When CsKCdPb (space group Ama2) is calculated with MACE-MPA-0+D3(BJ) (machine-learned potential), the bulk modulus B0 is 12 GPa. We ran HSE06 on a neutral vacant Zn site in Ca₂RhZn₃ (space group R3̄m) (24-atom cell, chemical potentials of the pure elements) (remark: doubtful: it includes the strain energy of another functional's geometry) and found that its defect formation energy is 1.20 eV.